{"compound": "(11-20) hexagonal HfTaN₂ surface", "space_group": "P-6m2, no. 187", "system": "4.5 Å thick film", "method": "DFT (LDA)", "surface energy γ [J m-2]": 3.0}
{"compound": "natisite-type lithium titanosilicate", "system": "Li_{Ti}⁰, supercell size: 36 atoms, reference: pure elements", "method": "DFT-PBEsol", "energy of formation [eV]": 10.6}